Simulation summary

## HF-induced splitting of Si(GeH3)2F-GeH3 (SiGe model cluster) at its Si–Ge bond under aqueous conditions, extra explicit waters: 3, etchant: 1 M, mechanism: associative
LC-ωPBE-D3(BJ)/SMD//B3LYP-D4 results
remark: this method missed its lab check; the change with temperature is unreliable; ωB97M-V's barriers for Ge and SiGe are far above those from measured etch rates
log10 of the reaction rate per bond in 1/s from the Eyring equation at 80 °C with 1 M etchant: -2.5

## reaction of the F⁻ anion with TaO(OH)2–OTaO(OH)2 (model compound for Ta2O5) that cleaves the Ta–O linkage in water, 1 M etchant, 3 more waters treated explicitly, bond from the metal to the incoming group forms first
ωB97M-V/C-PCM//B3LYP-D4 results
remark: this method missed its lab check; the change with temperature is unreliable; the metal has fewer neighbors than in many solids, so may react far more easily than its film; the metal may hold too few waters; ωB97M-V's barriers on metals are below measured ones; forms with a further bridge, which can be much lower, were left out
log10 of the reaction rate per bond in 1/s from the Eyring equation at 80 °C with 1 M etchant: 2.9

## aqueous cleavage of the Si-O bond of Si(OH)-O at a corner of the cage Si4O6, whose other corners bear H (a cluster model of SiO2) by HF2⁻, extra explicit waters: 3, etchant: 1 M, mechanism: associative
r²SCAN-D4/SMD//B3LYP-D4 results
remark: this method missed its lab check; the change with temperature is unreliable
log10 of the reaction rate per bond in 1/s from the Eyring equation at 80 °C with 1 M etchant: 7.5

## neutral hydrolysis of the Si–C bond of the SiC or SiCO model cluster Si(CH2SiH3)2(OH)-CH2SiH3 in water, 3 additional explicit water molecules, pure water, direct pathway without an adduct
ωB97M-V/C-PCM//B3LYP-D4 results
remark: this method missed its lab check; the change with temperature is unreliable
log10(k_Eyring/s⁻¹) per bond at 80 °C in pure water: -16.1
log10(k_Eyring/s⁻¹) per bond at 160 °C in pure water: -12.2

## the aqueous cleavage of the Ge-N bond of Ge(OH)3-NH2 (a cluster model of the oxidised surface of a nitride of Ge) by HF with H3O⁺, 3 further explicit waters, etchant at 1 mol/L, its parts already together, associative path
ωB97M-V/C-PCM//B3LYP-D4 results
remark: this method missed its lab check; the change with temperature is unreliable
common logarithm of the transition-state theory (TST) rate per bond per second with 1 molar pre-associated etchant at 80 °C: 4.3

## the aqueous cleavage of the Si-N bond of Si(NH2)2F-NHSiH3 (a cluster model of silicon nitride) by NH3, 3 further explicit waters, etchant at 1 mol/L, associative path
ωB97M-V/C-PCM//B3LYP-D4 results
remark: this method missed its lab check; the change with temperature is unreliable; probably overstates the barrier, as another protonated group would leave first; ωB97M-V's Si-N barriers are far below those from measured etch rates
log10 of the reaction rate per bond in 1/s from the Eyring equation at 80 °C with 1 M etchant: -2.1

## aqueous Sn-O scission with HF2⁻ as the etching species (Sn(OH)3-OSn(OH)3 cluster for SnO2), 1 further explicit water, etchant at 1 mol/L, a path on which the metal first binds the new group
PBE0-D3(BJ)/SMD//B3LYP-D4 results
remark: this method missed its lab check; the change with temperature is unreliable; the metal has fewer neighbors than in many solids, so may react far more easily than its film; the metal may hold too few waters; with so few waters the separated reactants lie too high, so the etchant seems too reactive; ωB97M-V's barriers on metals are below measured ones; forms with a further bridge, which can be much lower, were left out
log10 of the reaction rate per bond in 1/s from the Eyring equation at 80 °C with 1 M etchant: 6.5

## oxidation by aqueous H2O2 of the Si–Si bond in silicon modeled as a SiHF2–SiH3 cluster, stepwise oxidative pathway, 1 M etchant, 3 added explicit waters
PBE0-D3(BJ)/SMD//B3LYP-D4 results
remark: this method missed its lab check; the change with temperature is unreliable
log10 of the reaction rate per bond in 1/s from the Eyring equation at 80 °C with 1 M etchant: 4.2

## aqueous cleavage of the Si-H bond of Si(BH3⁻)(SiH3)(OH)-H (a cluster model of silicon with boron) by water, 3 additional explicit water molecules, pure water, direct pathway without an adduct
PBE0-D3(BJ)/SMD//B3LYP-D4 results
remark: this method missed its lab check; the change with temperature is unreliable
log10(k_Eyring/s⁻¹) per bond at 80 °C in pure water: -8.6
log10(k_Eyring/s⁻¹) per bond at 160 °C in pure water: -6.3

## cleavage of the Ge–H bond in the Ge(SiH3)3–H cluster model of SiGe by HF2⁻ in aqueous solution, adduct-free direct pathway, 1 M etchant, 3 added explicit waters
r²SCAN-D4/SMD//B3LYP-D4 results
remark: this method missed its lab check; the change with temperature is unreliable; ωB97M-V's barriers for Ge and SiGe are far above those from measured etch rates
log10 of the reaction rate per bond in 1/s from the Eyring equation at 80 °C with 1 M etchant: -7.3

## the aqueous cleavage of the Ge-N bond of Ge(OH)3-NH2 (a cluster model of the oxidised surface of a nitride of Ge) by acid hydrolysis with H3O⁺, 3 further explicit waters, etchant at 1 mol/L, associative path
r²SCAN-D4/SMD//B3LYP-D4 results
remark: this method missed its lab check; the change with temperature is unreliable
log10 of the reaction rate per bond in 1/s from the Eyring equation at 80 °C with 1 M etchant: 6.1
log10 of the reaction rate per bond in 1/s from the Eyring equation at 160 °C with 1 M etchant: 7.3

## hydrolytic cleavage of the silicon–germanium bond of the SiGe model compound SiH3-GeH3 by H2O in an aqueous medium, 3 additional explicit water molecules, pure water, direct pathway without an adduct
LC-ωPBE-D3(BJ)/SMD//B3LYP-D4 results
remark: this method missed its lab check; the change with temperature is unreliable; ωB97M-V's barriers for Ge and SiGe are far above those from measured etch rates
log10(k_Eyring/s⁻¹) per bond at 80 °C in pure water: -5.8
log10(k_Eyring/s⁻¹) per bond at 160 °C in pure water: -3.7

## aqueous cleavage of the Si-H bond of Si(OSiH3)3-H (a cluster model of silicon's native oxide) by water (helped by H3PO4), extra explicit waters: 3, etchant: 1 M, mechanism: associative
PBE0-D3(BJ)/SMD//B3LYP-D4 results
remark: this method missed its lab check; the change with temperature is unreliable
log10 of the reaction rate per bond in 1/s from the Eyring equation at 80 °C with 1 M etchant: -4.2
log10 of the reaction rate per bond in 1/s from the Eyring equation at 160 °C with 1 M etchant: -3.1

## aqueous cleavage of the Si-O bond of Si(CH2Cl)(OH)2-OSiH3 (a cluster model of a low-k film or a silane's monolayer) by HF with H3O⁺, with 3 extra water molecules treated explicitly, 1 mol L⁻¹ preassembled etchant, via an associative pathway
LC-ωPBE-D3(BJ)/SMD//B3LYP-D4 results
remark: this method missed its lab check; the change with temperature is unreliable
common logarithm of the transition-state theory (TST) rate per bond per second with 1 molar pre-associated etchant at 80 °C: 0.3

## reaction of the F⁻ anion with Si(OSiH3)2F–OSiH3 (model compound for SiO2) that cleaves the Si–O linkage in water, extra explicit waters: 3, etchant: 1 M, mechanism: associative
r²SCAN-D4/SMD//B3LYP-D4 results
remark: this method missed its lab check; the change with temperature is unreliable
log10 of the reaction rate per bond in 1/s from the Eyring equation at 80 °C with 1 M etchant: 1.9

## oxidation of the Si–Ge bond in the SiGe cluster model SiH3-GeH3 by HO2⁻ in water, stepwise oxidative pathway, 1 M etchant, 3 added explicit waters
ωB97M-V/C-PCM//B3LYP-D4 results
remark: this method missed its lab check; the change with temperature is unreliable; ωB97M-V's barriers for Ge and SiGe are far above those from measured etch rates
log10 of the reaction rate per bond in 1/s from the Eyring equation at 80 °C with 1 M etchant: 5.6

## the aqueous cleavage of the Si-O bond of Si(NHSiH3)(OSiH3)(OH)-OSiH3 (a cluster model of silicon oxynitride) by OH⁻, 3 further explicit waters, etchant at 1 mol/L, associative path
ωB97M-V/C-PCM//B3LYP-D4 results
remark: this method missed its lab check; the change with temperature is unreliable
log10 of the reaction rate per bond in 1/s from the Eyring equation at 80 °C with 1 M etchant: 6.1

## wet-chemical oxidation of the Ge-Ge bond in a GeHF2-GeH3 cluster representing germanium by aqueous HO2⁻, stepwise oxidative pathway, 1 M etchant, 3 added explicit waters
r²SCAN-D4/SMD//B3LYP-D4 results
remark: this method missed its lab check; the change with temperature is unreliable; ωB97M-V's barriers for Ge and SiGe are far above those from measured etch rates
log10 of the reaction rate per bond in 1/s from the Eyring equation at 80 °C with 1 M etchant: 4.2

## H3PO4-induced splitting of WO2(OH)-OWO2OH (WO3 model cluster) at its W–O bond under aqueous conditions, 1 M etchant, 3 more waters treated explicitly, bond from the metal to the incoming group forms first
ωB97M-V/C-PCM//B3LYP-D4 results
remark: this method missed its lab check; the change with temperature is unreliable; rough, as its top isn't a saddle; the metal has fewer neighbors than in many solids, so may react far more easily than its film; the metal may hold too few waters; ωB97M-V's barriers on metals are below measured ones; forms with a further bridge, which can be much lower, were left out
log10 of the reaction rate per bond in 1/s from the Eyring equation at 80 °C with 1 M etchant: 2.3
log10 of the reaction rate per bond in 1/s from the Eyring equation at 160 °C with 1 M etchant: 4.2

## aqueous cleavage of the Si-F bond of Si(OSiH3)(OH)2-F (a cluster model of fluorinated SiO2) by water, associative mechanism, in pure water, 3 extra water molecules treated explicitly
r²SCAN-D4/SMD//B3LYP-D4 results
remark: this method missed its lab check; the change with temperature is unreliable
log10(k_Eyring/s⁻¹) per bond at 80 °C in pure water: 2.2
log10(k_Eyring/s⁻¹) per bond at 160 °C in pure water: 2.4

## Si–Si bond rupture in aqueous medium with H2F3⁻ as the etching species (silicon represented by the cluster SiH(SiH3)2–SiH3), extra explicit waters: 3, etchant: 1 M, mechanism: associative
ωB97M-V/C-PCM//B3LYP-D4 results
remark: this method missed its lab check; the change with temperature is unreliable
log10 of the reaction rate per bond in 1/s from the Eyring equation at 80 °C with 1 M etchant: -6.6

## the aqueous cleavage of the Si-N bond of Si(NH2)2(OH)-NHSiH3 (a cluster model of silicon nitride) by HCl, 3 further explicit waters, etchant at 1 mol/L, its parts already together, associative path
LC-ωPBE-D3(BJ)/SMD//B3LYP-D4 results
remark: this method missed its lab check; the change with temperature is unreliable; probably overstates the barrier, as another protonated group would leave first; ωB97M-V's Si-N barriers are far below those from measured etch rates
common logarithm of the transition-state theory (TST) rate per bond per second with 1 molar pre-associated etchant at 80 °C: -2.7

## the aqueous cleavage of the Si-Si bond of SiH(SiH3)2-SiH3 (a cluster model of silicon) by NH3, 3 further explicit waters, etchant at 1 mol/L, direct path with no adduct
DLPNO-CCSD(T)/CBS//B3LYP-D4 plus ωB97M-V/SMD solvation results
remark: this method missed its lab check; the change with temperature is unreliable
log10 of the reaction rate per bond in 1/s from the Eyring equation at 80 °C with 1 M etchant: -11.8

## aqueous oxidation of the Si-Si bond of SiH2(OH)-SiH2CH3 (a cluster model of carbon-doped silicon) by H2O2, stepwise oxidative pathway, 1 M etchant, 3 added explicit waters
PBE0-D3(BJ)/SMD//B3LYP-D4 results
remark: this method missed its lab check; the change with temperature is unreliable
log10 of the reaction rate per bond in 1/s from the Eyring equation at 80 °C with 1 M etchant: -3.3